Computed values

Calculations on the (110) surface of Y8IrZn2 (C2/m) (9.6 Å film) with HSE12s (remark: doubtful: it includes the strain energy of another functional's geometry) yield an E_surf of 1.01 J/m².
Calculations on the (010) face of Mg2Cd2S3Se (Cm, monoclinic) (d_slab = 6.2 Å) with r2SCAN+D3(BJ)-ATM yield an E_surf of 0.62 J/m².
With HSE06, we obtain for the (010) face of Ba8Au2P (C2/m, monoclinic) (d_slab = 9.9 Å) (remark: doubtful: it includes the strain energy of another functional's geometry) an E_surf of 0.30 J/m².
Calculations on the (101) surface of Ag9Cu (P4/m) (13.5 Å film) with MEAM (force field) yield an E_surf of 1.00 J/m².
With MACE-MPA-0 (machine-learned potential), we obtain for the (100) face of zinc tantalate (Imm2, orthorhombic) (d_slab = 8.4 Å) an E_surf of 0.88 J/m².
Calculations on the (110) face of SrHfPd2 (P4/mmm, tetragonal) (d_slab = 9.6 Å) with r2SCAN yield an E_surf of 0.89 J/m².
With HSE06, we obtain for the (110) surface of PtNi5 (P4/mmm) (3.6 Å film) (remark: doubtful: it includes the strain energy of another functional's geometry) an E_surf of 1.62 J/m².
With PBEsol, we obtain for the (001) surface of WRh4Pt4 (I4/mmm) (7.8 Å film) an E_surf of 2.81 J/m².